DFT results

PbMg24Zn4Ni3O32 (I4/mmm) by r2SCAN+U → bulk modulus 168 GPa
InGa7As8 (F-43m) by HSE06 → energy of formation -0.42 eV/atom
Dy3InSe2 (P-3m1), (01-13)-oriented surface by r2SCAN+rVV10 → surface energy 1.02 J/m2
MgZn3Sb3 (R-3) by r2SCAN+rVV10 → shear modulus 17 GPa, Young's modulus 45 GPa
Ba2Mg17 (R-3m) by r2SCAN+rVV10 → volume 26.4 Å³/atom
La6Ir3Ag (P21/m) by r2SCAN+rVV10 → shear modulus 15 GPa, Young's modulus 42 GPa
LiGaGe2Se6 (Cc) by r2SCAN → calculated band gap 1.80 eV; vs observed: LiGaGe2Se6 (Fdd2): band gap = 2.64 eV
SmBi2O4Br (P4/mmm) by r2SCAN (remark: 4f moments left out) → net moment 0.00 μB/atom
Gd3ScTa12O36 (Cm), (110)-oriented surface by r2SCAN → surface energy 1.22 J/m2
RhB12S11O54 (P1) by r2SCAN+rVV10 → shear modulus 37 GPa, Young's modulus 85 GPa
Zr2CoAl3 (R-3m) by r2SCAN → spin polarisation of the current, negative for the minority spin 0.00 %, lowest plasma frequency of any direction 2.32 eV, highest plasma frequency of any direction 2.97 eV, resistivity times mean free path 23.2 10⁻¹⁶ Ω m², resistivity times mean free path, along the best axis 17.5 10⁻¹⁶ Ω m², resistivity times mean free path, along the worst axis 27.8 10⁻¹⁶ Ω m²
ScZrSn (P4/nmm) by r2SCAN → shear modulus 45 GPa, Young's modulus 117 GPa